Calculated properties

| Compound | Case | Functional | Remark | Nuclear quadrupole coupling constant C_Q of ⁶⁷Zn [MHz] |
|---|---|---|---|---|
| low-density amorphous InGaZnO$_{4}$ (5.53 g/cm³) | Zn atom (bonded to 3 O; to 4 O without the defect; 1.82 Å from the defect) at an O vacancy (charge 0; the missing O was bonded to 2 Ga and 2 Zn; nearest metals Ga at 1.2 Å, Zn at 1.8 Å, Zn at 1.9 Å, Ga at 2.6 Å and Ga at 2.9 Å) | HSE06 on r²SCAN geometries | such values missed their lab check; a learned potential made the glass | 15.8 |